We ran r²SCAN+rVV10 on a free-standing (001) slab of monoclinic (P21/c) HfO2 with 8 cation layers (uncapped, lattice free to relax in plane, pre-relaxation areas) (remark: not checked against measurements) and found that its interlayer spacing between cation layers 1 and 2 (numbered from the surface, averaged over both faces) is 2.614 Å, its interlayer spacing between cation layers 2 and 3 (numbered from the surface, averaged over both faces) is 2.675 Å, its interlayer spacing between cation layers 3 and 4 (numbered from the surface, averaged over both faces) is 2.619 Å and its interlayer spacing between cation layers 4 and 5 (numbered from the surface, averaged over both faces) is 2.659 Å.
We ran r²SCAN+rVV10 on a free-standing (112) film of 8 cation layers cut from tetragonal (P42/nmc) Hf0.5Zr0.5O2 (indexed on a 3.6 × 3.6 × 5.2 Å cell, Hf and Zr in alternate planes, with 1 × (O replaced by 2 Cl) on each face per 37 Å² cell) (remark: not checked against measurements; the film left that phase as it relaxed, and what it became depends on the search) and found that its interlayer spacing between cation layers 1 and 2 (numbered from the surface, averaged over both faces) is 1.527 Å, its interlayer spacing between cation layers 2 and 3 (numbered from the surface, averaged over both faces) is 2.085 Å, its interlayer spacing between cation layers 3 and 4 (numbered from the surface, averaged over both faces) is 1.587 Å and its interlayer spacing between cation layers 4 and 5 (numbered from the surface, averaged over both faces) is 2.056 Å.
We ran r²SCAN+rVV10 on a freestanding ZrO2 membrane with (100) faces and 5 cation layers, derived from the polar oIII polymorph (Pca2_1) (polar axis along c, clean surfaces) (remark: not checked against measurements; it may have no barrier to the lower form; only metastable) and found that its interlayer spacing between cation layers 1 and 2 (numbered from the surface, averaged over both faces) is 2.670 Å and its interlayer spacing between cation layers 2 and 3 (numbered from the surface, averaged over both faces) is 2.664 Å.